DFT results

Heusler TiFe2Sn in Fm-3m, No. 225 by DFT-PBEsol -> DOS near EF (about ±0.4 eV) 0.413 states/eV per atom
ZnIn3Se3S in Pm-3m by DFT-PBEsol -> K0 66 GPa
AuIn4 in Ccce by PET-OMat-S (machine-learned potential) -> lowest zone-center optical phonon frequency (negative if imaginary) 27.13 cm^-1
cubic Mg2OsH6(111) slab in Fm-3m, No. 225, film 15.3 angstroms in thickness by SCAN -> electron affinity χ 1.62 eV
triclinic Ga3Al3As4P2 in P1, No. 1 by revPBE+D3(BJ) (remark: doubtful: it includes the strain energy of another functional's geometry) -> formation enthalpy -0.36 eV per atom
Ba2SrZr2SnO9 in Cmmm, N substituting for O (site 2 of 4), 1 in 18 by r2SCAN+rVV10 (remark: doubtful: it includes the strain energy of another functional's geometry) -> substitutional energy 5.28 eV
monoclinic Mg2ZnCd5O8 in Cm, No. 8 by DFT (r2SCAN) -> average distance between Zn and its 4 nearest neighbours 1.994 Å, average distance between Cd and its 4 nearest neighbours 2.205 Å
monoclinic ordered W0.5Mo0.5O3 in Pm, No. 6, freestanding sheet, layer count 1 by rev-vdW-DF2 (remark: doubtful) -> valence band maximum below the vacuum level 8.40 eV
rhombohedral B2CTe in R3m, No. 160, freestanding sheet, layer count 1 by DFT (LDA) (remark: doubtful: it includes the strain energy of another functional's geometry) -> formation enthalpy 0.83 eV per atom
tetragonal TaAsO5 in P4/nmm, No. 129, neutral Ta interstitial, 28-atom simulation cell by DFT-PBE -> calculated widest band gap in the vicinity of the Fermi level 2.230 eV, calculated E_gap (HOMO-LUMO) 0.000 eV
CaC2-type barium peroxide by DFT-PBE -> unit-cell edge length a 3.850 Å, c 6.966 Å, mass density 5.447 g/cc, mean nearest-neighbor separation 1.912 Å, shortest interatomic contact 1.501 Å; vs experiment: a = 3.816, c = 6.851 Å (C11, tetragonal), density = 5.43 g/cm³ (tetragonal)
Hg4TeS3 in P-43m, neutral Te vacancy, 32-atom cell, from the pure elements by DFT-PBEsol -> defect formation enthalpy ΔHf 1.65 eV